With HSE06@PBE, we obtain for the zinc-blende Si₀.₅Ge₀.₅ (110) surface (4.0-Å-thick slab passivated with hydrogen) a calculated minimum direct energy gap of 2.931 eV.